Calculated properties

compound & space group & case & theory & remark & result \\
\hline
tetragonal Al$_{5}$Co$_{4}$Nb & P4/mmm & - & OFR2 & - & average DOS within approximately ±0.2 eV of the Fermi level 0.502 states/eV per atom \\
hexagonal CoHf$_{3}$SSeTi$_{3}$ & P$\bar{6}$ & ε$_{biax}$ = -0.8% in the (0001) plane & TM & - & average DOS within approximately ±0.2 eV of the Fermi level 0.625 states/eV per atom \\
orthorhombic Nb$_{5}$Ru & Cmmm & +1.5% [001]/[100] shear strain & DFT-LDA & - & average DOS within approximately ±0.2 eV of the Fermi level 0.768 states/eV per atom \\
hexagonal NiCN$_{2}$ (nickel cyanamide) & P6$_{3}$/mmc & - & GGA-PBEsol & not the ground state; doubtful & average DOS within approximately ±0.2 eV of the Fermi level 0.336 states/eV per atom \\
trigonal C$_{4}$SiTi$_{2}$V & P3m1 & - & r²SCAN & - & average DOS within approximately ±0.2 eV of the Fermi level 0.411 states/eV per atom \\
tetragonal Fe$_{7}$Ir & P4/mmm & - & HSE12 & - & average DOS within approximately ±0.2 eV of the Fermi level 0.329 states/eV per atom; spin polarization around the Fermi energy -33.21 %; maximum local spin moment 3.311 Bohr magnetons \\
BaMg2Ge2 & I4/mmm & - & DFT-LDA & - & average DOS within approximately ±0.2 eV of the Fermi level 0.362 states/eV per atom \\
monoclinic Al$_{3}$BaPt$_{2}$Sr & Cm & - & r²SCAN & - & average DOS within approximately ±0.2 eV of the Fermi level 0.449 states/eV per atom \\
delta′-NbN & P63/mmc & +3% uniaxial strain along [11-20], other dimensions held & optB88-vdW & - & average DOS within approximately ±0.2 eV of the Fermi level 0.227 states/eV per atom; ⟨v$_{F}$⟩ 4.295 10⁵ m/s; energy relative to the unstrained structure 16.69 meV atom⁻¹; tension-positive uniaxial stress 15.68 GPa \\
rock-salt cadmium(II) oxide & - & ε$_{biax}$ = -1% in the (001) plane & GGA-PBEsol & - & average DOS within approximately ±0.2 eV of the Fermi level 0.173 states/eV per atom; ⟨v$_{F}$⟩ 2.350 10⁵ m/s; energy relative to the unstrained structure 1.881 meV atom⁻¹; ⟨σ$_{∥}$⟩ (tension positive) -2.268 GPa \\
orthorhombic Hf$_{2}$N$_{3}$W$_{2}$ & Imm2 & ε$_{biax}$ = -1% in the (010) plane & mBEEF & - & average DOS within approximately ±0.2 eV of the Fermi level 0.481 states/eV per atom \\
orthorhombic Cu$_{2}$Rh & Cmcm & lattice parameters set to NiCu$_{2}$ values & r²SCAN & - & average DOS within approximately ±0.2 eV of the Fermi level 0.914 states/eV per atom; shear modulus (VRH average) 83.43 GPa; VRH Young's modulus 230.9 GPa; polycrystalline Poisson's ratio ν (Hill average) 0.384; longitudinal acoustic velocity (polycrystalline average) 6.201 km/s; transverse acoustic velocity v$_{T}$ in polycrystalline form 2.692 km/s \\